- ordered Hf₀.₇₅Zr₀.₂₅N (space group Cmmm, No. 65): r²SCAN+rVV10 heat of formation -2.08 eV atom⁻¹
- Fe₃Ru₃TiHf₂Si₃ (space group Imm2, No. 44): r2SCAN heat of formation -0.60 eV atom⁻¹